Computed values

## CsCeP2S6 [P21/c, no. 14]
r2SCAN+rVV10 results
net magnetization: 0.05 μ_B/atom

## BaLaNiO4 [I4mm, no. 107]
r2SCAN+U results
net magnetization: 0.14 μ_B/atom

## Ni2Rh2Ir5 [C2/m, no. 12]
r2SCAN results
net magnetization: 0.00 μ_B/atom

## LaCo2SbAs [P4/nmm, no. 129]
r2SCAN results
net magnetization: 0.27 μ_B/atom

## Pu2Pt3Si5 [Ibam, no. 72]
r2SCAN results
net magnetization: 0.00 μ_B/atom

## Mn4BiSb3 [Pmm2, no. 25]
r2SCAN results
net magnetization: 1.89 μ_B/atom

## CuCdCl4 [C2/c, no. 15]
r2SCAN+U+rVV10 results
net magnetization: 0.00 μ_B/atom

## Ti5In2Sn [I4/mmm, no. 139]
r2SCAN results
net magnetization: 0.00 μ_B/atom

## C8H8O14P2Sn4 [P21/c, no. 14]
r2SCAN+rVV10 results
net magnetization: 0.00 μ_B/atom

## MnIr2Al8 [Immm]
r2SCAN results
net magnetization: 0.00 μ_B/atom

## SrCrSi4O10 [P4/ncc, no. 130]
r2SCAN+U results
net magnetization: 0.00 μ_B/atom

## La2FeAuC [P4/mmm, no. 123]
r2SCAN results
net magnetization: 0.00 μ_B/atom

## Ti12NiZn3 [P4/mmm, no. 123]
r2SCAN results
net magnetization: 0.14 μ_B/atom

## Cu3SbF12 [Im-3m, no. 229]
r2SCAN results
net magnetization: 0.00 μ_B/atom

## Li3Ce2ThSe6 [C2/m, no. 12]
r2SCAN results
net magnetization: 0.00 μ_B/atom

## YCo6Ge6 [Immm, no. 71]
r2SCAN results
net magnetization: 0.00 μ_B/atom